{"formula": "Tb5ZrN6", "sg": "C2/m", "case": "dilute O solute", "xc": "r²SCAN", "heat of solution of O on N's site [eV]": -6.79, "heat of solution of O on N's site at saturation [eV]": 0.15, "change of volume by one atom of O on N's site [Å³]": -2.0}